With PET-OMAD-S (machine-learned potential), we obtain for Ni8GeSi7 [Cm] (+0.8% biaxial strain in the (001) plane) a V/N of 12.1 Å³ per atom.